Within MACE-MPA-0 (machine-learned potential), Ti4PbGe (P-6m2) is found to have a mixing enthalpy with respect to P63/mmc Ti₂Ge and P63/mmc Ti₂Pb of 44.28 meV/atom.
Within r2SCAN+SOC, orthorhombic Ge₃PbTi₈ (Imm2) (remark: doubtful: it includes the strain energy of another functional's geometry) is found to have a mixing enthalpy with respect to P63/mmc Ti₂Ge and P63/mmc Ti₂Pb of 22.20 meV/atom.